Simulation summary

Calculations on Ta6MoRh [Cmmm] with PET-MAD-S 1.6 (machine-learned potential) (remark: without LO-TO splitting) yield a top optical phonon of 202 cm-1.